Computed values

Compound & Symmetry & Theory & Remark & Result \\
\hline
Ta2Au & P4/nmm & EAM (force field) & doubtful: it relaxed to a cell whose proportions differ from the given one's by over 8% & lowest zone-center optical phonon frequency (negative if imaginary) 61.97 cm-1 \\
NiPd3Zn4As4 & P-43m & MACE-MPA-0 (machine-learned potential) & - & average volume per atom 17.2 Å³/atom \\